Simulation summary

## orthorhombic Mg3Sc2Zn2 in #65
r2SCAN meta-GGA results
net magnetic moment: 0.00 μB per atom

## triclinic C14H12MnNO3 in #2
r2SCAN+rVV10 results
net magnetic moment: 0.00 μB per atom

## orthorhombic Sc3Ti in #44
r2SCAN meta-GGA results
net magnetic moment: 0.00 μB per atom

## trigonal At2Ce2Ge in #164
r2SCAN+rVV10 results
net magnetic moment: 0.00 μB per atom

## rhombohedral Cl6CsIn2Np in #146
r2SCAN+rVV10 results
net magnetic moment: 0.40 μB per atom

## triclinic C24H20Mn3N10O10 in #2
r2SCAN+rVV10 results
net magnetic moment: 0.07 μB per atom

## orthorhombic Al3Ba4Zn in #25
r2SCAN meta-GGA results
net magnetic moment: 0.16 μB per atom

## trigonal CGaNV3 in #164
r2SCAN meta-GGA results
net magnetic moment: 0.00 μB per atom

## orthorhombic Pd6VZn5 in #65
r2SCAN meta-GGA results
net magnetic moment: 0.00 μB per atom

## V2Co4Ni3 in C2/m
r2SCAN meta-GGA results
net magnetic moment: 0.59 μB per atom

## tetragonal Bi2NiO6 in #136
r2SCAN+U results
net magnetic moment: 0.00 μB per atom

## orthorhombic CuKPu2Te4 in #63
r2SCAN+rVV10 results
net magnetic moment: 0.00 μB per atom

## orthorhombic O5Sc2V in #33
r2SCAN+U results
net magnetic moment: 0.12 μB per atom

## orthorhombic Co3MnTi2 in #65
r2SCAN meta-GGA results
net magnetic moment: 0.99 μB per atom

## monoclinic Cl2F2In2V in #12
r2SCAN+U+rVV10 results
net magnetic moment: 0.00 μB per atom

## triclinic Br8Co2KPd in #2
r2SCAN+U+rVV10 results
net magnetic moment: 0.42 μB per atom

## Zr2CoN in Cmcm
r2SCAN meta-GGA results
net magnetic moment: 0.00 μB per atom

## tetragonal FeGe3Ni12 in #123
r2SCAN meta-GGA results
net magnetic moment: 0.41 μB per atom

## orthorhombic CHf2In2Ti4 in #71
r2SCAN meta-GGA results
net magnetic moment: 0.00 μB per atom

## monoclinic Cs2NpPaS4 in #10
r2SCAN+rVV10 results
net magnetic moment: 0.00 μB per atom

## monoclinic Ni2Pt6Sn in #12
r2SCAN meta-GGA results
net magnetic moment: 0.00 μB per atom

## Fe2ScTiO6 in R3
r2SCAN+U results
net magnetic moment: 0.10 μB per atom

## Mn5Pd10In4Sb in R-3m
r2SCAN meta-GGA results
net magnetic moment: 1.11 μB per atom

## monoclinic Ba2HO6Ru in #8
r2SCAN meta-GGA results
net magnetic moment: 0.00 μB per atom